When ThCr2Si2-type BaCo2As2 [I4/mmm] is calculated with r2SCAN meta-GGA, the shear modulus is 43 GPa and the Young's modulus is 107 GPa.
We ran r2SCAN meta-GGA on kotoite-type Mg3(BO3)2 and found that its shear modulus is 86 GPa and its Young's modulus is 213 GPa.
We ran r²SCAN+rVV10 on pyrite-type ZnSe2 and found that its shear modulus is 33 GPa and its Young's modulus is 86 GPa.
When AgCdVO4 [Cmcm] is calculated with r2SCAN meta-GGA, the shear modulus is 33 GPa and the Young's modulus is 89 GPa.
When Ti5ZnGa3 [P63/mcm] is calculated with r2SCAN meta-GGA, the shear modulus is 79 GPa and the Young's modulus is 195 GPa.
We ran r²SCAN+U on CaV3O8 [C2/m] and found that its shear modulus is 41 GPa and its Young's modulus is 102 GPa.
When In4Ge3O12 [P-1] is calculated with r²SCAN+rVV10, the shear modulus is 64 GPa and the Young's modulus is 171 GPa.
When Heusler Pd2MnAl [Fm-3m] is calculated with r2SCAN meta-GGA, the shear modulus is 40 GPa and the Young's modulus is 111 GPa.